Computed values

Within RPBE, TaMo5 (Cmmm) (remark: doubtful: the average over energy may be far from the value at the Fermi level itself, and can even change the other way) is found to have a density of states within about 0.2 eV of the Fermi energy of 0.540 states/eV per atom.
Within WC, Li2Ca4AgCd (R-3m, no. 166) is found to have a density of states within about 0.2 eV of the Fermi energy of 0.919 states/eV per atom.
CuCoAl2 (Fm-3m, no. 225) (same cell size and shape as IrCoAl2) was studied in DFT-PBEsol, where its density of states within about 0.2 eV of the Fermi energy equals 0.530 states/eV per atom, its average electron speed at the Fermi level equals 5.428 10⁵ m/s and its maximum site-projected spin moment equals 0.000 Bohr magnetons.
Within DFT-r2SCAN, GeC (P63/mmc, no. 194) (starting model isostructural with NiAs) is found to have a density of states within about 0.2 eV of the Fermi energy of 0.222 states/eV per atom and an average electron speed at the Fermi level of 6.817 10⁵ m/s.
Nb3AlC2N2 (Cm, no. 8) was studied in DFT-PBE, where its density of states within about 0.2 eV of the Fermi energy equals 0.386 states/eV per atom.
Within DFT-PBEsol, MnCoNi2 (Pmmm, no. 47) (biaxial ε_∥ = -2.4%, (001) plane) (remark: not the ground state) is found to have a density of states within about 0.2 eV of the Fermi energy of 1.376 states/eV per atom, an average electron speed at the Fermi level of 1.882 10⁵ m/s, a spin polarisation of the electronic states near the Fermi level of 6.48 %, a maximum site-projected spin moment of 2.273 Bohr magnetons, a total energy per atom referenced to zero strain of 17.92 meV/atom and a half-trace of the in-plane stress tensor (compression negative) of -10.86 GPa.
PbSi3C2Ge2 (Cmm2, no. 35) (at a pressure of 5 GPa) was studied in GFN1-xTB (tight binding), where its density of states within about 0.2 eV of the Fermi energy equals 0.261 states/eV per atom.
PdAl2 (Fm-3m, no. 225) was studied in DFT-PBEsol, where its density of states within about 0.2 eV of the Fermi energy equals 0.383 states/eV per atom and its average electron speed at the Fermi level equals 10.59 10⁵ m/s.